First-principles data

## YLuO₃ (yttrium lutetium oxide) (R32, no. 155)
DFT (PBE) results
volume: 14.4 Å³ per atom